* P4Se4 [P21/c], (010) surface: r2SCAN+rVV10 E_surf 0.18 J/m^2